DFT results

L10 RhV | HSE06 | density of states within about 0.2 eV of the Fermi energy 0.657 states/eV per atom | Fermi velocity averaged over the Fermi surface 7.405 10⁵ m/s